First-principles data

GeSi3Ti2 [Aem2] by SCAN (remark: doubtful: it includes the strain energy of another functional's geometry) -> formation energy -0.29 eV per atom
zirconium tungsten nitride ZrWN2 [P4/mmm] by SevenNet-l3i5 (machine-learned potential) -> formation energy -0.80 eV per atom
Al2LaO6Sb [R32] by DFT (PBE) -> formation energy -2.63 eV per atom
C8HfSi7 [P3m1] by MS2 (remark: doubtful: it includes the strain energy of another functional's geometry) -> formation energy -0.18 eV per atom